Computed values

1. AgFeO6Sr2 [#87]: r2SCAN+U maximum local moment m_max 3.47 μB, magnetic energy difference ΔE = E_other − E_FM (lowest-energy other order) -212 meV per magnetic atom